Computed values

Crystal  Case  Method  Remark  Initial-state O 1s binding-energy shift (relative to its element's mean in the defect-free film) [eV]  Initial-state O 1s binding-energy shift (relative to the same atom without the defect) [eV]
InGaZnO₄ with an amorphous structure  O atom (bonded to 1 In, 1 Ga and 2 Zn; 3.39 Å from the defect) at an O vacancy holding one H (charge +1; as H on metal; the missing O was bonded to 1 In, 1 Ga and 1 Zn; nearest metals Ga at 1.7 Å, Zn at 2.1 Å, In at 2.3 Å, Zn at 2.8 Å and Zn at 3.0 Å)  DFT (r2SCAN)  not checked against measurements; a learned potential made the glass; without the cell's charged background, about 0.2 eV higher per unit of positive charge; with the core hole its sign may differ  0.38  0.12